BaCu<sub>2</sub>(PO<sub>4</sub>)<sub>2</sub> [P-1, no. 2] | r2SCAN | C11: 187 GPa | C12: 68.8 GPa | C13: 43.2 GPa | C22: 125 GPa | C23: 40.9 GPa | C33: 77.0 GPa
intermetallic Ca<sub>2</sub>YPd<sub>3</sub> [Cmmm, no. 65] | r2SCAN | modulus of rigidity: 27.4 GPa | Young's modulus of elasticity: 72.2 GPa | Poisson ratio: 0.32 | density: 6.26 g/cm^3 | B: 65.6 GPa | universal anisotropy index A^U: 0.06
Ba<sub>3</sub>Ga<sub>3</sub>Ge<sub>2</sub> (barium gallium germanide) [Cmcm, no. 63] | r2SCAN | resistivity–mean free path product along the worst axis: 193 ×10⁻¹⁶ Ω m²
BiCmV2O8 [I-4m2] | r2SCAN | ΔH<sub>f</sub>: -2.64 eV per atom
C<sub>16</sub>H<sub>9</sub>NO<sub>2</sub>S [P-1, no. 2] | r2SCAN+rVV10 | ΔE<sub>hull</sub>: 226 meV/atom | cohesive energy E<sub>c</sub>: 5.52 eV per atom | density: 1.51 g/cm^3
AuSb5 [C2/m] | r2SCAN+rVV10 | DOS at E<sub>F</sub>: 0.42 per eV per atom
C<sub>7</sub>H<sub>9</sub>LiO<sub>9</sub>S [P-1, no. 2] | r2SCAN+rVV10 | electric field gradient V<sub>zz</sub> at Li: 0.051 ×10²¹ V/m² | lithium electric field gradient (EFG) asymmetry parameter: 0.30 | absolute value of eQV_zz/h at the lithium nucleus: 0.049 MHz | highest zero-field quadrupole resonance frequency of the Li nuclei: 0.025 MHz | electric field gradient V<sub>zz</sub> at S: -1.93 ×10²¹ V/m² | sulfur electric field gradient (EFG) asymmetry parameter: 0.13
NaLuTe2 [P-3m1] | HSE06 | calculated E<sub>g</sub>^dir: 2.85 eV | calculated band gap with SOC: 1.56 eV | calculated lowest direct energy gap with spin–orbit effects: 2.48 eV
La<sub>4</sub>Y<sub>3</sub>ScTe<sub>8</sub> (lanthanum yttrium scandium telluride) [R-3m, no. 166] | r2SCAN+rVV10 | ΔH<sub>f</sub>: -1.66 eV per atom
intermetallic SrNi<sub>2</sub>Sn<sub>2</sub> [P4/nmm, no. 129] | r2SCAN | ⟨q<sub>Bader</sub>⟩(Sr): 1.38 e | ⟨q<sub>Bader</sub>⟩(Ni): -0.55 e | ⟨q<sub>Bader</sub>⟩(Sn): -0.14 e
K<sub>2</sub>MgPuS<sub>4</sub> (potassium magnesium plutonium sulfide) [P2/m, no. 10] | r2SCAN shifted to the HSE06 gap | long-wavelength index of refraction: 2.26 | high-frequency dielectric constant: 5.12 | index of refraction n for 589 nm light: 2.51 | long-wavelength Δn: 0.260 | Δn at 589 nm: 0.487 | absorption threshold for vertical transitions at α = 1 μm⁻¹: 1.79 eV
Mg2Rh3Sn [Cmmm] | r2SCAN | resistivity–mean free path product along the worst axis: 19.6 ×10⁻¹⁶ Ω m²